DFT-PBEsol gives an isolated copper adatom on the (111) surface of rhodium subjected to 3% tensile biaxial strain an adatom–Rh bond length (shortest) at the most stable site of 2.47 angstrom, an elevation above the unadsorbed surface's outermost atom at the energetically lowest site of 1.86 angstrom, a Bader charge at the lowest-energy site of 0.16 e, a Hirshfeld spin moment (absolute value) of the adsorbed atom at its global-minimum adsorption site of 0.00 μ_B and an energy of the hcp hollow relative to the fcc hollow of 0.014 eV.